Relaxed structures from a DFT study of these cases:
- an O vacancy with 2 N in place of 2 O beside it near the interface of amorphous SiO2 on amorphous InGaZnO4
- an O vacancy near the interface of amorphous SiO2 on amorphous InGaZnO4

They can include metastable forms and reference structures, such as a clean host or a free molecule. Learned potentials proposed many of the starting structures, and made any amorphous part.

A periodic cell (Ga20In20N2O147Si35Zn20, charge +1, net moment 1 μB), relaxed in r2SCAN:
244
Lattice="11 0 0 0 11 0 0 0 26.3236" pbc="T T T"
O 6.874 4.546 0.002
Si 9.323 10.096 0.091
O 4.747 10.293 0.102
O 7.63 9.981 0.181
O 9.77 0.567 0.425
O 6.719 1.901 0.428
O 1.579 7.482 0.524
Zn 8.833 2.15 0.639
O 4.639 3.766 0.597
Zn 0.474 5.803 0.579
Ga 6.285 0.163 0.74
O 2.175 2.506 0.751
O 2.084 10.418 0.828
In 5.43 5.812 0.945
O 9.573 6.031 1.018
O 6.683 7.476 1.167
O 10.028 9.059 1.152
In 8.675 7.597 1.91
Ga 0.957 8.77 1.878
Zn 3.021 3.9 1.986
In 1.905 1.024 2.216
O 9.062 3.256 2.195
O 1.095 4.758 2.19
O 6.074 10.814 2.51
O 4.327 5.44 2.69
Zn 4.634 9.412 2.697
O 2.739 8.491 2.836
Ga 10.713 3.647 2.85
O 10.988 7.521 3.069
O 6.03 2.88 3.181
O 0.752 10.281 3.161
O 0.473 2.058 3.348
O 3.524 10.972 3.33
Zn 7.885 2.515 3.494
O 3.166 2.58 3.472
Zn 3.703 7.03 3.75
O 8.196 8.583 3.682
Ga 5.577 4.549 3.793
O 7.034 5.679 3.919
Zn 0.841 5.955 3.877
Zn 7.425 10.319 3.869
In 5.051 1.245 4.013
O 8.588 0.853 4.244
Ga 2.273 9.868 4.156
O 5.165 8.267 4.259
O 10.389 4.577 4.479
In 10.673 0.648 4.676
In 10.004 8.229 4.776
O 2.446 6.172 4.934
Zn 6.861 7.457 4.876
Ga 2.589 2.26 5.2
In 8.429 4.99 5.349
O 6.193 10.935 5.296
O 1.776 0.616 5.439
O 4.786 4.615 5.451
O 7.33 3.188 5.59
O 2.723 9.066 5.709
O 10.624 9.877 5.779
O 4.294 1.934 5.942
O 8.642 7.008 5.87
Zn 5.033 9.358 5.977
O 0.239 7.049 6.076
In 7.929 1.25 6.345
O 10.128 1.899 6.334
O 1.886 3.603 6.322
Zn 10.893 3.693 6.264
Ga 3.189 5.036 6.296
Ga 1.943 7.579 6.49
Ga 5.66 3.538 6.725
O 6.253 7.995 6.924
O 9.492 4.796 7.236
In 2.049 10.54 7.283
O 3.123 6.483 7.422
Ga 10.034 6.665 7.464
O 8.24 10.548 7.492
O 6.185 1.871 7.625
O 6.604 4.96 7.638
Zn 10.116 9.839 7.644
O 4.288 10.188 7.608
Ga 4.557 1.003 7.679
O 4.02 3.962 7.896
Ga 7.561 8.873 7.865
O 1.57 8.675 8.13
O 2.797 1.315 8.256
Zn 10.397 1.711 8.325
Zn 5.613 6.671 8.3
O 9.259 8.156 8.31
O 0.34 0.033 8.544
O 8.525 2.268 8.523
Ga 2.41 3.09 8.453
Ga 8.006 4.085 8.521
O 0.438 6.196 8.706
O 0.582 3.273 8.855
Ga 6.894 1.513 9.428
In 2.308 7.076 9.368
O 4.376 7.71 9.488
Ga 10.818 4.778 9.64
O 6.931 9.135 9.592
O 5.124 0.753 9.706
Zn 4.821 4.247 9.794
O 8.973 5.033 9.79
In 4.854 9.661 9.82
O 6.596 3.366 9.893
Zn 0.995 9.819 10.066
O 3.154 3.142 10.259
O 6.257 6.144 10.418
O 3.421 5.641 10.542
In 8.555 9.536 10.818
O 2.883 10.263 10.777
O 7.755 0.734 10.915
In 3.283 1.252 10.96
Ga 7.973 6.03 11.049
O 1.437 8.138 11.067
O 10.416 10.516 11.092
Ga 4.744 6.797 11.324
O 0.427 5.111 11.377
Zn 2.269 4.369 11.511
O 9.086 7.445 11.506
O 9.612 2.635 11.649
Ga 10.674 1.183 11.78
In 7.523 2.965 11.764
O 1.32 1.938 12.036
O 4.835 8.635 11.971
O 5.688 2.271 12.311
O 8.03 4.826 12.434
In 0.229 7.082 12.393
Zn 9.993 4.329 12.493
In 2.783 9.048 12.739
O 7.642 9.471 12.716
Zn 7.549 0.38 12.86
O 3.561 1.073 13.074
O 4.479 6.131 13.057
O 2.505 4.351 13.447
Si 5.09 1.4 13.532
O 2.09 7.048 13.478
Zn 8.618 7.877 13.483
O 10.336 8.762 13.494
Ga 5.868 9.02 13.534
O 5.839 10.964 13.619
O 10.248 0.687 13.74
O 10.119 5.909 13.808
O 1.434 10.266 13.785
Si 3.143 5.838 13.916
In 2.14 2.322 13.954
O 8.007 1.996 14.102
Si 10.915 10.09 14.197
N 6.976 7.521 14.402
O 10.217 3.401 14.494
O 4.153 9.106 14.513
Si 9.534 1.921 14.659
O 5.067 2.257 14.874
Si 9.813 4.982 15.114
In 6.66 3.43 15.35
O 5.685 5.231 15.324
O 3.186 5.781 15.545
N 8.208 5.011 15.615
Si 6.926 6.2 15.585
O 10.329 10.035 15.716
O 1.893 1.919 15.873
Si 4.1 9.643 16.053
O 9.661 1.488 16.202
O 10.977 5.292 16.169
O 5.354 10.644 16.263
O 2.744 10.437 16.441
O 7.855 10.74 16.635
Si 9.453 10.942 16.733
Si 2.388 0.92 17.03
O 4.355 3.748 17.024
Si 3.548 5.166 16.999
O 6.721 7.06 16.968
O 4.376 8.434 17.067
Si 6.445 0.22 17.27
O 6.261 1.882 17.305
O 2.098 4.878 17.701
Si 0.54 5.317 17.667
Si 5.376 7.412 17.816
O 3.704 1.39 17.879
Si 4.834 2.52 17.93
O 4.446 6.099 17.986
O 1.214 0.866 18.13
O 0.421 6.835 18.244
O 9.927 10.661 18.232
O 10.603 4.346 18.554
O 6.288 10.692 18.784
Si 10.948 0.606 19.074
O 5.912 8.088 19.201
O 10.07 1.924 19.386
O 5.233 2.985 19.417
O 2.486 7.933 19.533
Si 1.016 7.257 19.679
Si 10.352 3.435 19.856
Si 5.803 9.581 19.863
O 4.233 9.781 20.212
O 0.065 8.323 20.44
O 0.424 10.926 20.439
O 3.116 4.074 20.489
O 1.165 5.928 20.579
Si 4.678 3.778 20.703
O 9.111 4.007 20.743
O 0.681 3.379 20.766
Si 3.265 8.626 20.78
O 5.389 5.223 20.883
Si 1.725 4.532 21.144
O 6.606 9.766 21.242
Si 0.599 9.59 21.315
O 4.056 7.479 21.609
O 2.149 9.328 21.712
O 4.914 2.904 22.036
Si 5.052 6.294 22.052
Si 8.796 3.902 22.327
O 6.474 6.922 22.439
O 7.498 2.983 22.569
O 1.882 4.714 22.732
O 10.802 9.764 22.684
Si 6.709 10.318 22.779
O 6.039 0.78 22.943
O 8.896 7.986 22.852
Si 6.069 2.378 23.038
O 8.521 5.357 23.043
O 8.302 10.549 23.033
O 10.136 3.365 23.05
Si 7.848 6.835 23.243
O 4.378 5.481 23.308
Si 9.41 9.439 23.39
O 6.077 9.304 23.843
Si 2.924 5.03 23.91
O 5.735 2.869 24.547
Si 10.567 3.416 24.616
O 2.404 6.331 24.737
O 2.97 3.671 24.803
O 0.735 2.329 24.86
O 7.583 6.896 24.852
O 9.676 9.438 24.974
O 2.85 9.077 25.088
O 2.991 0.906 25.154
O 10.912 4.915 25.187
O 9.133 3.165 25.372
Si 2.248 2.352 25.456
In 8.714 5.256 25.673
Si 2.781 7.565 25.718
In 6.21 8.443 25.66
Si 3.152 10.46 25.921
Si 5.934 3.212 26.115
O 4.335 7.282 26.201

A periodic cell (Ga20In20N2O147Si35Zn20, charge +1, net moment 1 μB), relaxed in r2SCAN:
244
Lattice="11 0 0 0 11 0 0 0 26.3236" pbc="T T T"
O 6.888 4.536 0.01
Si 9.325 10.085 0.112
O 4.745 10.286 0.098
O 7.633 9.972 0.196
O 9.778 0.557 0.442
O 6.727 1.892 0.414
O 1.565 7.477 0.522
Zn 8.847 2.149 0.609
O 4.644 3.753 0.568
Zn 0.464 5.795 0.583
Ga 6.284 0.158 0.737
O 2.162 2.51 0.733
O 2.083 10.42 0.816
In 5.421 5.797 0.931
O 9.561 6.032 1.006
O 6.659 7.468 1.173
O 10.017 9.048 1.181
In 8.651 7.583 1.914
Ga 0.934 8.752 1.886
Zn 3.013 3.893 1.968
In 1.889 1.016 2.195
O 9.07 3.246 2.18
O 1.081 4.753 2.2
O 6.056 10.814 2.506
O 4.316 5.427 2.681
Zn 4.614 9.411 2.692
O 2.714 8.484 2.836
Ga 10.705 3.641 2.869
O 10.972 7.505 3.085
O 0.733 10.278 3.146
O 6.017 2.879 3.178
O 3.502 10.962 3.329
O 0.482 2.059 3.362
O 3.159 2.572 3.444
Zn 7.87 2.512 3.457
Zn 3.68 7.02 3.734
O 8.174 8.583 3.681
Ga 5.573 4.549 3.791
O 7.032 5.673 3.914
Zn 0.824 5.941 3.885
Zn 7.404 10.321 3.875
In 5.028 1.243 4.002
O 8.561 0.863 4.238
Ga 2.245 9.864 4.157
O 5.141 8.258 4.254
O 10.376 4.565 4.508
In 10.646 0.642 4.663
In 9.976 8.212 4.784
O 2.43 6.174 4.935
Zn 6.84 7.45 4.867
Ga 2.541 2.249 5.156
O 6.162 10.937 5.287
O 1.751 0.598 5.417
In 8.422 4.991 5.371
O 4.783 4.632 5.456
O 7.301 3.213 5.594
O 2.664 9.046 5.716
O 10.603 9.868 5.765
O 4.24 1.93 5.914
O 8.607 7.005 5.869
Zn 5.023 9.356 5.957
O 0.203 7.034 6.107
In 7.924 1.288 6.346
O 10.115 1.901 6.316
O 1.873 3.593 6.299
Zn 10.866 3.696 6.33
Ga 3.168 5.022 6.277
Ga 1.905 7.559 6.506
Ga 5.661 3.564 6.731
O 6.222 7.991 6.926
O 9.449 4.826 7.31
In 1.991 10.527 7.263
O 3.017 6.419 7.45
Ga 10.008 6.68 7.505
O 8.188 10.554 7.455
Ga 4.5 1.018 7.626
O 6.132 1.879 7.6
Zn 10.047 9.868 7.62
O 4.244 10.197 7.565
O 6.592 4.963 7.686
O 4.011 3.937 7.896
Ga 7.525 8.884 7.86
O 1.573 8.653 8.177
O 2.747 1.304 8.253
Zn 10.353 1.696 8.343
O 9.219 8.176 8.297
O 8.489 2.277 8.448
Ga 2.382 3.091 8.408
Zn 5.702 6.668 8.354
O 0.305 0.029 8.489
Ga 7.986 4.084 8.591
O 0.555 3.285 8.763
O 0.36 6.215 8.796
Ga 6.811 1.528 9.383
In 2.306 7.005 9.395
O 4.378 7.686 9.471
O 6.856 9.165 9.57
O 5.038 0.766 9.682
Ga 10.799 4.727 9.666
In 4.772 9.671 9.713
Zn 4.849 4.168 9.77
O 6.613 3.347 9.932
O 8.968 4.838 9.994
Zn 0.929 9.637 9.962
O 3.105 3.104 10.247
O 6.343 6.198 10.422
O 3.561 5.614 10.567
O 2.797 10.164 10.664
O 7.72 0.775 10.792
In 3.111 1.164 10.833
In 8.412 9.73 10.813
O 10.41 10.338 10.976
O 1.435 8.004 11.109
Ga 7.968 5.884 11.234
O 0.592 5.007 11.326
Ga 4.832 6.83 11.273
O 9.87 2.441 11.537
Zn 2.446 4.381 11.537
O 9.052 7.316 11.604
In 7.848 2.723 11.734
Ga 10.714 0.855 11.977
O 4.769 8.57 12.026
O 1.316 1.816 12.241
O 5.859 2.426 12.409
In 0.138 6.949 12.361
O 7.568 4.644 12.545
Zn 10.932 3.656 12.56
In 2.733 8.994 12.712
O 7.617 9.589 12.707
O 3.718 0.824 12.833
O 4.532 5.744 13.099
Si 5.12 1.398 13.443
O 2.39 4.261 13.497
O 2.173 6.934 13.467
Zn 8.489 7.941 13.451
Ga 5.832 9.162 13.55
O 9.985 0.146 13.563
O 10.19 5.54 13.62
Zn 7.968 0.234 13.68
In 5.865 4.174 13.731
O 10.351 8.417 13.725
O 1.363 10.132 13.753
O 6.001 0.115 13.857
Si 3.101 5.701 13.95
In 2.398 2.125 14.072
O 8.161 2.15 14.073
Si 10.848 9.881 14.215
N 6.786 7.686 14.267
O 4.607 2.504 14.535
O 10.716 3.196 14.511
O 4.099 9.182 14.522
Si 10.27 4.797 15.017
Si 9.241 2.591 15.182
O 6.43 5.127 15.433
O 3.455 5.66 15.543
Si 6.568 6.681 15.51
O 10.404 9.992 15.786
N 8.88 4.167 15.86
O 1.947 1.985 15.995
O 0.247 5.481 16.075
Si 4.021 9.632 16.091
O 9.681 1.501 16.268
O 5.371 10.457 16.388
O 2.732 10.52 16.467
O 7.894 10.691 16.527
Si 9.493 10.946 16.713
O 4.473 3.713 17
O 6.459 7.259 16.989
Si 2.419 0.976 17.145
Si 3.597 5.049 17.056
O 4.082 8.369 17.098
Si 6.509 0.122 17.285
O 6.284 1.73 17.327
Si 0.638 5.391 17.644
O 2.131 4.775 17.687
Si 4.965 2.491 17.921
Si 5.131 7.461 17.924
O 3.751 1.426 17.971
O 4.379 6.048 18.068
O 1.249 0.874 18.247
O 0.627 6.908 18.215
O 9.905 10.713 18.245
O 10.596 4.479 18.477
O 6.473 10.568 18.805
Si 10.906 0.668 19.096
O 10.062 2.03 19.317
O 5.723 8.086 19.293
O 5.349 3.053 19.393
O 2.614 8.06 19.582
Si 1.164 7.335 19.675
Si 10.342 3.541 19.779
Si 5.851 9.597 19.93
O 4.316 9.934 20.338
O 3.138 3.985 20.446
O 0.164 8.365 20.422
O 0.276 0.002 20.506
O 1.334 5.988 20.539
O 0.671 3.478 20.684
Si 4.72 3.81 20.665
O 9.126 4.104 20.709
O 5.3 5.314 20.864
Si 3.324 8.773 20.864
Si 1.784 4.546 21.095
Si 0.597 9.657 21.324
O 6.699 9.718 21.285
O 4.059 7.605 21.724
O 2.163 9.497 21.714
O 4.981 2.959 22.01
Si 5.027 6.357 22.073
Si 8.83 3.938 22.295
O 6.479 6.93 22.438
O 7.555 2.989 22.534
O 1.919 4.711 22.689
O 10.824 9.725 22.716
Si 6.751 10.33 22.805
O 6.077 0.798 22.895
O 8.891 7.996 22.87
Si 6.12 2.397 23.004
O 10.172 3.402 23.014
O 8.529 5.371 23.051
O 8.337 10.568 23.095
O 4.381 5.518 23.326
Si 7.844 6.844 23.251
Si 9.429 9.432 23.424
Si 2.925 5.037 23.897
O 6.086 9.339 23.87
O 5.783 2.878 24.52
Si 10.576 3.417 24.588
O 2.38 6.328 24.728
O 0.74 2.325 24.832
O 2.97 3.672 24.784
O 7.569 6.894 24.858
O 9.696 9.412 25.008
O 2.998 0.906 25.145
O 2.845 9.072 25.083
O 10.915 4.907 25.187
O 9.136 3.154 25.331
Si 2.249 2.352 25.438
In 8.717 5.248 25.656
Si 2.766 7.559 25.712
In 6.196 8.44 25.668
Si 3.151 10.457 25.912
Si 5.95 3.206 26.095
O 4.319 7.269 26.195

A periodic cell (Ga20In20N2O147Si35Zn20, charge +1, net moment 1 μB), relaxed in r2SCAN:
244
Lattice="11 0 0 0 11 0 0 0 26.3236" pbc="T T T"
O 6.887 4.552 0.046
Si 9.324 10.091 0.106
O 4.714 10.283 0.136
O 7.629 9.98 0.157
O 6.709 1.902 0.4
O 9.765 0.56 0.459
O 1.555 7.478 0.518
Zn 8.831 2.151 0.617
O 4.63 3.782 0.574
Zn 0.478 5.788 0.571
Ga 6.278 0.164 0.706
O 2.15 2.513 0.712
O 2.043 10.419 0.795
In 5.421 5.814 0.965
O 9.581 6.018 1.025
O 6.685 7.469 1.175
O 10.005 9.044 1.172
In 8.678 7.568 1.938
Ga 0.919 8.756 1.874
Zn 3.007 3.894 1.956
In 1.872 1.025 2.172
O 9.046 3.266 2.169
O 1.086 4.761 2.196
O 6.068 10.827 2.474
Zn 4.601 9.42 2.611
O 4.3 5.439 2.696
Ga 10.687 3.662 2.847
O 2.686 8.484 2.81
O 10.952 7.509 3.09
O 0.714 10.279 3.13
O 6.007 2.904 3.151
O 0.454 2.069 3.317
O 3.503 10.957 3.269
O 3.148 2.553 3.404
Zn 7.861 2.54 3.47
Zn 3.66 7.039 3.729
O 8.184 8.578 3.695
Ga 5.559 4.558 3.798
Zn 7.406 10.319 3.827
In 5.02 1.251 3.949
O 7.018 5.691 3.917
Zn 0.829 5.947 3.881
Ga 2.248 9.879 4.12
O 8.564 0.86 4.201
O 5.127 8.284 4.179
O 10.345 4.599 4.474
In 10.648 0.636 4.618
Zn 6.824 7.469 4.826
In 9.994 8.218 4.807
O 2.423 6.2 4.957
Ga 2.538 2.248 5.131
O 6.161 10.945 5.232
O 1.758 0.583 5.35
In 8.402 5.008 5.377
O 4.764 4.639 5.459
O 7.31 3.209 5.552
O 2.651 9.053 5.678
O 10.579 9.893 5.785
O 4.25 1.946 5.866
O 8.626 7.018 5.903
Zn 5.014 9.388 5.879
O 0.237 7.063 6.143
O 1.828 3.623 6.164
In 7.932 1.254 6.29
O 10.137 1.889 6.272
Zn 10.862 3.693 6.257
Ga 3.131 4.976 6.278
Ga 1.964 7.556 6.502
Ga 5.621 3.519 6.702
O 6.177 7.96 6.814
In 1.952 10.513 7.212
O 9.463 4.813 7.294
O 3.193 6.45 7.418
O 6.12 1.831 7.505
Ga 10.019 6.676 7.505
O 4.24 10.144 7.52
O 8.098 10.504 7.452
Ga 4.479 0.968 7.587
Zn 9.982 9.887 7.632
O 6.535 4.935 7.654
Ga 7.484 8.779 7.821
O 3.959 3.93 7.919
Zn 5.308 6.615 8.005
O 2.726 1.287 8.107
O 1.658 8.639 8.191
Zn 10.394 1.702 8.285
O 8.5 2.244 8.34
O 9.211 8.165 8.322
Ga 7.959 4.046 8.53
O 0.295 10.998 8.477
Ga 2.444 3.005 8.585
O 0.604 3.248 8.801
O 0.397 6.181 8.776
Ga 6.834 1.423 9.215
In 2.311 6.987 9.413
O 4.408 7.598 9.504
O 6.835 9.011 9.541
O 5.05 0.699 9.582
Ga 10.797 4.699 9.633
In 4.762 9.609 9.688
O 6.635 3.238 9.848
Zn 4.905 4.215 9.874
O 8.952 4.793 9.93
Zn 1.027 9.717 9.996
O 3.209 3.028 10.338
O 7.734 0.629 10.592
O 3.416 5.598 10.639
O 6.21 5.857 10.633
In 8.451 9.646 10.665
O 2.894 10.233 10.812
O 10.414 10.297 10.955
O 1.433 8.024 11.104
In 3.483 1.184 11.195
Ga 7.909 5.686 11.238
O 0.459 4.924 11.365
Ga 4.779 6.747 11.367
O 9.717 2.339 11.577
In 7.618 2.477 11.634
Zn 2.312 4.27 11.556
O 9.009 7.11 11.618
Ga 10.73 0.845 11.928
O 4.782 8.609 11.974
O 1.376 1.652 12.147
O 5.619 2.049 12.114
In 0.21 6.874 12.376
Zn 10.124 3.941 12.482
O 7.888 4.359 12.596
O 7.634 9.523 12.589
In 2.732 8.915 12.726
O 4.623 6.069 13.166
Zn 8.493 7.874 13.312
O 3.663 1.086 13.373
Ga 5.788 9.255 13.424
O 2.606 4.258 13.479
O 2.145 6.892 13.467
Zn 8.058 0.092 13.618
O 10.079 0.072 13.553
Si 5.236 1.48 13.588
O 10.317 8.346 13.64
O 10.197 5.53 13.716
O 6.062 0.076 13.823
Si 3.219 5.734 13.927
O 1.396 9.954 13.882
O 8.303 1.933 14.108
In 2.001 2.249 14.06
Si 10.852 9.768 14.216
N 6.832 7.782 14.256
O 10.865 3.123 14.46
In 7.06 3.861 14.57
O 4.163 9.168 14.56
O 5.494 2.591 14.698
Si 10.279 4.697 15.082
Si 9.453 2.425 15.161
O 3.456 5.735 15.546
Si 6.405 6.919 15.606
N 8.888 3.949 15.669
O 6.298 5.399 15.656
O 10.286 9.789 15.76
O 2.136 2.297 16.042
O 0.23 5.436 16.123
Si 4.014 9.785 16.072
O 9.927 1.336 16.228
O 2.766 10.77 16.315
O 5.396 10.56 16.398
O 7.929 10.732 16.662
Si 9.55 10.837 16.741
O 6.286 7.739 16.938
Si 3.632 5.126 17.04
Si 2.494 1.169 17.114
O 4.55 3.813 17.055
O 3.898 8.624 17.212
Si 6.518 0.193 17.346
O 6.355 1.809 17.403
O 2.187 4.845 17.719
Si 0.669 5.395 17.678
O 3.814 1.512 18.007
Si 5.026 2.579 17.967
O 4.404 6.198 17.999
Si 4.972 7.689 17.964
O 1.296 0.996 18.175
O 0.628 6.919 18.242
O 10.052 10.639 18.249
O 10.649 4.464 18.514
O 6.388 10.647 18.866
Si 0.003 0.68 19.06
O 10.095 1.998 19.312
O 5.4 3.125 19.444
O 5.625 8.183 19.353
Si 1.146 7.345 19.712
O 2.61 8.057 19.666
Si 10.371 3.509 19.794
Si 5.777 9.687 20.004
O 0.455 0.023 20.449
O 3.144 4.04 20.434
O 0.145 8.39 20.439
O 4.247 9.992 20.456
O 1.281 5.989 20.57
O 0.69 3.454 20.717
Si 4.72 3.864 20.696
O 9.132 4.064 20.696
O 5.298 5.366 20.902
Si 3.297 8.782 20.96
Si 1.782 4.556 21.108
Si 0.593 9.687 21.328
O 6.662 9.778 21.336
O 4.058 7.629 21.808
O 2.116 9.445 21.828
O 4.949 3.002 22.039
Si 5.037 6.388 22.129
Si 8.822 3.94 22.283
O 7.53 3.013 22.531
O 6.487 6.973 22.477
O 1.946 4.724 22.696
O 10.732 9.864 22.652
O 6.024 0.838 22.945
O 8.896 8.036 22.87
Si 6.688 10.366 22.866
Si 6.095 2.439 23.024
O 10.154 3.396 23.013
O 8.546 5.394 23.001
O 8.264 10.594 23.188
Si 7.874 6.859 23.251
O 4.406 5.528 23.373
Si 9.4 9.482 23.431
Si 2.943 5.032 23.915
O 5.999 9.369 23.908
O 5.777 2.94 24.532
Si 10.564 3.413 24.585
O 0.731 2.321 24.814
O 2.977 3.653 24.774
O 2.388 6.31 24.756
O 7.612 6.897 24.861
O 9.736 9.439 25.001
O 2.989 0.895 25.133
O 2.841 9.062 25.081
O 10.908 4.903 25.181
O 9.126 3.152 25.333
Si 2.24 2.341 25.422
In 8.719 5.243 25.685
Si 2.767 7.556 25.724
In 6.21 8.424 25.673
Si 3.131 10.45 25.909
Si 5.94 3.233 26.111
O 4.321 7.279 26.219

A periodic cell (Ga20In20N2O147Si35Zn20, charge +2), relaxed in r2SCAN:
244
Lattice="11 0 0 0 11 0 0 0 26.3236" pbc="T T T"
Si 9.337 10.103 0.098
O 4.755 10.302 0.089
O 7.643 9.989 0.176
O 9.789 0.571 0.444
O 6.74 1.916 0.45
Zn 0.474 5.815 0.55
O 1.563 7.503 0.521
Zn 8.862 2.162 0.608
O 4.65 3.772 0.599
Ga 6.296 0.174 0.728
O 2.173 2.528 0.738
O 2.099 10.435 0.834
In 5.415 5.821 0.931
O 9.573 6.059 0.987
O 6.646 7.497 1.169
O 10.022 9.066 1.176
In 8.645 7.598 1.888
Ga 0.93 8.771 1.878
Zn 3.028 3.904 1.975
O 9.083 3.306 2.147
In 1.919 1.039 2.199
O 1.108 4.786 2.177
O 6.061 10.823 2.496
O 4.315 5.453 2.697
Zn 4.629 9.419 2.669
Ga 10.725 3.674 2.83
O 2.726 8.493 2.83
O 10.987 7.541 3.101
O 6.007 2.901 3.181
O 0.735 10.279 3.175
O 0.486 2.081 3.319
O 3.523 10.972 3.347
Zn 7.87 2.578 3.409
O 3.162 2.576 3.465
Zn 3.682 7.036 3.746
O 8.17 8.575 3.66
Ga 5.571 4.569 3.797
Zn 0.859 5.975 3.84
Zn 7.467 10.343 3.798
O 7.026 5.696 3.919
In 5.053 1.253 4.016
Ga 2.272 9.861 4.141
O 8.57 0.922 4.152
O 5.135 8.287 4.258
O 10.4 4.62 4.461
In 10.652 0.658 4.605
Zn 6.856 7.478 4.84
In 9.98 8.245 4.787
O 2.424 6.194 4.971
Ga 2.546 2.228 5.177
In 8.442 5.008 5.347
O 6.259 10.951 5.264
O 1.716 0.59 5.439
O 4.786 4.609 5.47
O 7.342 3.23 5.571
O 2.612 9.074 5.725
O 10.136 10.006 5.774
O 4.228 1.879 5.938
O 8.634 7.009 5.881
Zn 5.09 9.418 5.922
O 10.157 1.941 6.241
Zn 10.896 3.74 6.229
O 0.227 7.161 6.162
In 7.972 1.255 6.253
O 1.883 3.595 6.299
Ga 3.165 4.993 6.273
Ga 1.965 7.56 6.528
Ga 5.698 3.544 6.726
O 6.223 8.016 6.892
O 9.504 4.827 7.274
In 2.062 10.548 7.287
O 3.181 6.446 7.436
O 6.195 1.861 7.511
Ga 9.995 6.71 7.491
O 4.271 10.174 7.542
Ga 4.569 0.998 7.68
O 6.582 4.958 7.686
Zn 9.943 9.979 7.69
O 7.936 10.693 7.793
O 4.054 3.958 7.948
Zn 5.342 6.6 8.005
Ga 7.473 8.844 7.956
Zn 10.509 1.773 8.235
O 1.677 8.668 8.236
O 9.215 8.235 8.29
O 0.341 0.04 8.442
O 2.822 1.308 8.357
O 8.627 2.241 8.363
Ga 2.485 3.107 8.543
Ga 8.005 4.014 8.526
O 0.371 6.24 8.801
O 0.66 3.309 8.883
Ga 7.098 1.187 9.125
In 2.287 7.02 9.44
O 4.427 7.561 9.5
O 5.191 0.65 9.61
Ga 10.795 4.759 9.675
O 6.854 8.898 9.696
In 4.819 9.571 9.716
O 6.746 3.123 9.79
Zn 5.039 4.063 9.852
O 8.943 4.908 9.88
Zn 0.999 9.686 9.978
O 3.271 3.141 10.351
O 7.8 0.531 10.722
O 6.116 5.709 10.697
O 2.934 10.147 10.733
O 3.225 5.72 10.791
In 3.295 1.156 10.868
In 8.463 9.474 10.898
O 10.406 10.295 10.911
Ga 7.896 5.81 11.153
O 1.43 8.086 11.175
Ga 4.711 6.714 11.313
O 9.766 2.47 11.514
O 0.367 4.998 11.454
In 7.709 2.463 11.553
Zn 2.227 4.257 11.591
O 8.93 7.276 11.59
Ga 10.655 0.893 11.799
O 1.334 1.671 11.986
O 4.796 8.436 12.088
O 5.747 2.404 12.259
In 0.228 6.968 12.424
Zn 9.995 4.059 12.534
O 7.859 4.462 12.489
In 2.759 8.984 12.743
O 7.647 9.443 12.838
O 3.688 1.003 12.996
O 4.61 5.627 13.219
O 9.987 0.221 13.453
Si 5.172 1.46 13.503
O 2.216 6.837 13.496
Zn 8.533 7.786 13.524
O 2.408 4.144 13.552
In 6.039 4.123 13.611
Ga 5.855 9.083 13.567
O 5.997 0.08 13.695
Zn 7.972 0.173 13.675
O 9.967 5.817 13.75
O 10.371 8.495 13.673
O 1.393 10.21 13.765
In 2.055 1.975 13.916
O 8.005 2.128 14.047
Si 3.128 5.573 13.989
Si 10.847 9.977 14.145
N 6.801 7.562 14.431
O 4.124 9.191 14.512
O 10.434 3.379 14.572
O 5.098 2.576 14.667
Si 10.07 4.951 15.081
Si 8.987 2.687 15.169
O 7.281 4.974 15.34
O 3.466 5.63 15.588
N 8.556 4.334 15.729
Si 6.828 6.545 15.665
O 10.379 10.155 15.706
O 1.994 1.92 15.881
Si 4.076 9.655 16.078
O 0.052 5.558 16.156
O 9.51 1.649 16.272
O 5.353 10.61 16.296
O 2.752 10.452 16.532
O 7.87 10.713 16.476
Si 9.452 0.057 16.668
O 4.334 8.378 17.029
Si 2.432 0.963 17.093
O 4.551 3.812 17.082
Si 3.516 5.037 17.104
O 6.427 6.74 17.168
Si 6.5 0.163 17.258
O 6.326 1.771 17.39
O 2.024 4.671 17.616
Si 0.576 5.393 17.684
O 3.75 1.476 17.901
Si 4.981 2.519 17.948
Si 5.114 7.364 17.99
O 1.238 0.937 18.174
O 4.13 6.108 18.165
O 0.68 6.912 18.224
O 9.893 10.79 18.182
O 10.516 4.529 18.533
O 6.459 10.508 18.733
Si 10.917 0.704 19.055
O 10.069 2.054 19.323
O 5.766 8.041 19.3
O 5.338 3.017 19.447
O 2.636 8.11 19.574
Si 1.207 7.351 19.685
Si 10.304 3.559 19.821
Si 5.876 9.575 19.911
O 4.35 9.933 20.322
O 3.112 3.937 20.445
O 0.189 8.363 20.428
O 0.31 10.996 20.435
O 1.399 6.002 20.535
O 0.636 3.52 20.713
Si 4.693 3.795 20.7
O 9.073 4.094 20.74
O 5.251 5.313 20.868
Si 3.339 8.801 20.873
Si 1.787 4.551 21.109
Si 0.61 9.677 21.304
O 6.734 9.733 21.254
O 4.068 7.625 21.727
O 2.175 9.533 21.711
O 4.949 2.975 22.061
Si 5.027 6.368 22.079
Si 8.805 3.94 22.332
O 6.496 6.92 22.409
O 7.526 3.003 22.584
O 1.935 4.723 22.698
O 10.813 9.771 22.678
Si 6.751 10.334 22.786
O 6.062 0.795 22.877
O 8.899 8.01 22.868
Si 6.095 2.391 23.035
O 10.161 3.398 23.02
O 8.534 5.381 23.085
O 8.329 10.58 23.1
O 4.389 5.548 23.347
Si 7.846 6.862 23.252
Si 9.435 9.453 23.412
O 6.079 9.328 23.833
Si 2.932 5.059 23.911
O 5.755 2.84 24.558
Si 10.579 3.428 24.591
O 2.373 6.35 24.731
O 0.748 2.342 24.836
O 2.979 3.698 24.801
O 7.561 6.921 24.857
O 9.723 9.438 24.994
O 2.841 9.096 25.084
O 3.001 0.925 25.152
O 10.919 4.922 25.174
O 9.139 3.17 25.336
Si 2.256 2.372 25.443
In 8.715 5.263 25.647
Si 2.763 7.583 25.712
In 6.188 8.461 25.652
Si 3.155 10.477 25.914
Si 5.95 3.218 26.118
O 4.314 7.291 26.195
O 6.879 4.559 26.319
